First-principles data

bare NiSi(010), in the setting Pnma, whose b is the shortest axis, surface Ni atom (bonded to 5 Si, and to Al of the adsorbate; 0.1 Å below the adsorbate-free surface's top heavy atom) beside intact adsorbed AlEt3, coverage 0.89 per nm² | RPBE ΔSCF on r2SCAN+rVV10 geometries (remark: its lab check passed, but had no case like this; the thin slab distorts; the surface is metastable, as it has a lower form; its calibration, in a metal, may not carry over; at best metastable, as a reacted form is lower) | core-level Ni 2p3/2 binding energy (from the Fermi level, calibrated to one measured line): 853.14 eV